DFT results

HgP$_{2}$ (space group No. 194) by r2SCAN+rVV10 (remark: the crystal is unstable) -> energy release (−ΔE) on reactive uptake of O$_{2}$ 6.10 eV per molecule
Li2MgAs2 (space group P4/mbm) by r2SCAN+rVV10 (remark: the crystal is unstable) -> energy release (−ΔE) on reactive uptake of O$_{2}$ 10.84 eV per molecule
InNaSe$_{2}$ (space group No. 166) by r2SCAN+rVV10 -> energy release (−ΔE) on reactive uptake of O$_{2}$ 3.70 eV per molecule, gravimetric O$_{2}$ uptake in the first step 16.2 %
Cu$_{3}$NbTe$_{4}$ (space group No. 111) by r2SCAN+rVV10 (remark: the crystal is unstable) -> energy release (−ΔE) on reactive uptake of O$_{2}$ 7.54 eV per molecule
GaKSe$_{2}$ (space group No. 119) by r2SCAN+rVV10 (remark: the crystal is unstable) -> energy release (−ΔE) on reactive uptake of O$_{2}$ 4.69 eV per molecule
CuZnGaS3 (space group P21) by r2SCAN meta-GGA (remark: the crystal is unstable) -> energy release (−ΔE) on reactive uptake of O$_{2}$ 4.17 eV per molecule
BaSb$_{2}$Te$_{4}$ (space group No. 14) by HSEsol (remark: the crystal is unstable) -> energy release (−ΔE) on reactive uptake of O$_{2}$ 5.07 eV per molecule
MgSb$_{2}$Sn$_{2}$ (space group No. 36) by r2SCAN+rVV10 (remark: the crystal is unstable) -> energy release (−ΔE) on reactive uptake of O$_{2}$ 11.90 eV per molecule